First-principles data

Task: estimate the r2SCAN on r2SCAN+rVV10 geometries result for a free-standing (100) film of 6 cation layers cut from polar orthorhombic (Pca21) Hf0.5Zr0.5O2 (polar axis c, Hf and Zr in alternate planes, 1×2 cell, bare, doped with 2 Gd for Hf and 1 O vacancy per 51 Å² cell, dopants in the second cation layer at the face with the lower vacuum level before doping) (remark: not checked against measurements; the doped film is only metastable).
Answer: solution energy relative to bixbyite Gd₂O₃ and monoclinic HfO₂ 0.602 eV per Gd and ΔE_vac(doped) − ΔE_vac(undoped), both taken as the originally higher-E_vac face minus the originally lower one 0.39 eV